[r2SCAN] Cs2S2O5 in P1: Voigt–Reuss–Hill shear modulus = 5.09 GPa, Young's modulus (Voigt–Reuss–Hill average) = 13.74 GPa, highest phonon frequency at q = 0 for the cell used in the calculation = 1124 cm-1, Poisson's ratio νH in the Hill approximation = 0.349, longitudinal sound velocity vl (polycrystalline) = 2.608 km/s, isotropic aggregate VS = 1.255 km/s
[PET-OMat-S (machine-learned potential)] BeCd5Se2Te4 in P3m1: atomic volume = 31.8 Å3/atom
[PBEsol+U+D3(BJ)-ATM] VNbO5 in P4/nmm: lowest zone-centre optic mode frequency (negative when imaginary) = -36.56 cm-1, mean clamped-ion dielectric constant = 5.479, directionally averaged long-wavelength refractive index = 2.341
[M08-SO] LaHCl2 in R3m: theoretical lowest direct band-gap energy E_dir = 8.028 eV
[r2SCAN] NaCeOsH6 in F-43m, at 8 GPa: lowest zone-centre optic mode frequency (negative when imaginary) = 157.3 cm-1
[PET-OMat-S (machine-learned potential)] RbNaZnSe2 in I-4m2: lowest zone-centre optic mode frequency (negative when imaginary) = 42.76 cm-1
[SevenNet-l3i5 (machine-learned potential)] CsRb2BiF6 in R3: enthalpy of formation = -2.72 eV/atom
[PET-MAD-S 1.6+D3(BJ) (machine-learned potential)] anatase-type TaNO, -4.5% biaxial strain parallel to (001): lowest zone-centre optic mode frequency (negative when imaginary) = -63.60 cm-1
[HISS] Pb3CdSn2Te6 in Amm2 (remark: doubtful): theoretical energy gap = 0.24 eV
[AM05] SrBaSSe in R3m: atomic volume = 31.4 Å3/atom
[HSE06+D3(BJ)] HfPtS4 in C2/m: theoretical energy gap = 1.00 eV
[HSE03] Nb2PdSi2 in Immm: average DOS within approximately ±0.2 eV of the Fermi level = 0.252 states/eV per atom
[LDA] YOsH6 in R-3m: theoretical energy gap = 0.00 eV
[PBEsol] Cu6SnSb in Fm-3m: bulk modulus K = 130 GPa
[PET-OMat-S (machine-learned potential)] Zn5In2S8 in I-4m2: atomic volume = 22.3 Å3/atom
[r2SCAN] WVN in C2/m: average distance from the V site to its 3 nearest neighbors = 2.050 Å